Computed values

HSE12s gives Cr substituting for vanadium (next to 2 Ru and 6 V) in RuV8 (I4/mmm) (1-in-24 replacement) (remark: doubtful: the cells may differ in a second way, such as a distortion that only some of them made, so their differences needn't come from the stated change) a near-Fermi-level density of states (DOS, window half-width ≈ 0.4 eV) of 0.862 states/eV per atom.
HSE03 gives Li substituting for Cu (site 3 of 3) in Sr2LaCu9 (C2/m) (1 in 27) a near-Fermi-level density of states (DOS, window half-width ≈ 0.4 eV) of 0.443 states/eV per atom.
r2SCAN predicts that the (001) IrNb surface (Pmma) (film thickness 9.6 Å) (remark: doubtful) has a near-Fermi-level density of states (DOS, window half-width ≈ 0.4 eV) of 0.859 states/eV per atom.
HISS gives Pt substituting for Cu in Zn2Cu2La (I4/mmm) (1-in-10 replacement) a near-Fermi-level density of states (DOS, window half-width ≈ 0.4 eV) of 0.485 states/eV per atom.